Computed values

Formula & Symmetry & Method & Result \\
\hline
LiSr4GaAs4 & Cm & HSE06@PBE & calculated electronic band gap 0.59 eV \\
Pb1 Sn3 Te4 & Pm$\bar{3}$m & r²SCAN+rVV10 & heat of formation -0.33 eV/atom \\